Calculated properties

Task: estimate the HSE06+D3(BJ) result for a neutral Ta vacancy defect (VTa) (site 2 of 2) in Ta2Nb2MoSe10 [R3m, #160] (45-atom supercell, referenced to the pure elements) (remark: doubtful: it includes the strain energy of another functional's geometry).
Answer: energy of formation 5.34 eV

Task: estimate the DFT-r2SCAN result for a neutral S-on-Mo antisite in WTiMo2S8 [Imm2] (24-atom cell, from the pure elements) (remark: doubtful: it includes the strain energy of another functional's geometry).
Answer: energy of formation 6.25 eV

Task: estimate the DFT-PBEsol result for a neutral Ga vacancy defect (VGa) (site 4 of 5) in Sr2MgGa7 [P-4m2, #115] (30-atom supercell, referenced to the pure elements) (remark: doubtful: it relaxed to a cell whose proportions differ from the given one's by over 8%).
Answer: energy of formation 1.10 eV

Q: What does PBEsol+D3 give for a neutral S vacancy in MgCdSTe [I212121] (32-atom cell, from the pure elements)?
A: The energy of formation is 3.18 eV.

Q: What does DFT (LDA) give for neutral antisite Si on the Ge sublattice (SiGe) (site 1 of 2) in GeSi5 [R3, #146] (supercell of 48 atoms, under silicon-rich conditions) (remark: doubtful: it includes the strain energy of another functional's geometry)?
A: The energy of formation is 0.10 eV.

Q: What does DFT-PBEsol give for a neutral C interstitial in TaW2MoSi8 [C2/m] (36-atom cell, from the pure elements)?
A: The energy of formation is 3.79 eV.

Task: estimate the SevenNet-0 (machine-learned potential) result for a neutral Fe vacancy in FeCu4S4 [I-42m] (36-atom cell, from the pure elements).
Answer: energy of formation 1.06 eV

Task: estimate the DFT-r2SCAN result for a neutral Ti vacancy defect (VTi) (site 1 of 2) in HfTi3Si4 [Pmc21, #26] (32-atom supercell, referenced to the pure elements).
Answer: energy of formation 3.51 eV